DFT results

With r2SCAN's bands fitted to HSE06's (with spin-orbit coupling), we obtain for chalcopyrite zinc silicon diphosphide a HSE06+SOC band gap of the bands used of 2.00 eV. Calculations on Cd4ZnSe5 (space group R3m) with r2SCAN's bands fitted to HSE06's (with spin-orbit coupling) yield a HSE06+SOC band gap of the bands used of 1.50 eV.